{"formula": "cubic TiAl3", "xc": "DFT-PBEsol", "density of states within about 0.4 eV of the Fermi level [states/eV per atom]": 0.567, "shear modulus (Hill average) [GPa]": 74.56, "Young's modulus (Hill average) [GPa]": 183.0, "elastic constant C11 [GPa]": 199.2, "elastic constant C12 [GPa]": 68.22, "elastic constant C44 [GPa]": 81.31, "observed": "TiAl3 (tI8, I4/mmm): shear modulus = 93 GPa (polycrystal, average of single-crystal constants); TiAl3 (I4/mmm): Young's modulus = 220 GPa (nanoindentation)"}
{"formula": "monoclinic ScGaSb2S6", "sg": "Pm", "xc": "v2-sregTM", "mean electron effective mass [electron masses]": 0.50}
{"formula": "tetragonal SrAuIn2Ge", "sg": "I4mm", "case": "-0.5% uniaxial strain along [110]", "xc": "HSE03", "density of states within about 0.2 eV of the Fermi level [states/eV per atom]": 0.228, "energy relative to the unstrained cell [meV/atom]": 0.153, "uniaxial stress, positive in tension [GPa]": -0.388}
{"formula": "monoclinic ordered VSi0.5Ge0.5", "sg": "P21", "xc": "DFT-HSE06", "volume [Å³ per atom]": 13.4}
{"formula": "LaCu2Pt3", "sg": "Cmmm", "xc": "MACE-MPA-0 (machine-learned potential)", "volume [Å³ per atom]": 17.7}
{"formula": "tetragonal BaCuZn3", "sg": "I4mm", "xc": "r²SCAN-L", "formation energy [eV per atom]": -0.16}
{"formula": "tetragonal Zr3Sc2Zn", "sg": "P4/mmm", "xc": "DFT-r2SCAN", "volume [Å³ per atom]": 22.0}
{"formula": "trigonal TiNbAlC", "sg": "P-3m1", "xc": "DFT-HSE06", "volume [Å³ per atom]": 14.0}